| Compound | System | Theory | Slab HOMO energy vs. vacuum before the reaction step [eV] | Vacuum-referenced lowest unoccupied eigenvalue of the slab prior to the step [eV] | top of the slab's occupied states relative to vacuum at the end of the step, with any evolved gas removed [eV] | Lowest unoccupied eigenvalue of the reacted slab, referenced to the vacuum level, with no gas-phase products present [eV] |
|---|---|---|---|---|---|---|
| low-cristobalite SiO2(101) carrying 4.9 single silanol (≡Si–OH) sites per nm² | etch step (*O)3Ti(OH) + HCl(g) → (*O)3TiCl + H2O(g) (HCl replacing OH; Ti in place of the reacting Si atom), simulation box with 1.63 nm² in-plane area | r2SCAN+rVV10 | -8.31 | -3.31 | -8.30 | -3.70 |